First-principles data

compound  symmetry  system  method  calculated bandgap [eV]
Hf2ZrTi3N6  No. 12  ε_[100] = +0.8%, uniaxial  HSE03+SOC  0.00
TiZrSnC  No. 186  at the lattice parameters of ScZrSnC  TPSS  0.00